Compound; Space group; Functional; Net magnetic moment [μB per atom]
Ba2BiSb2; Immm; GGA-PBEsol; 0.00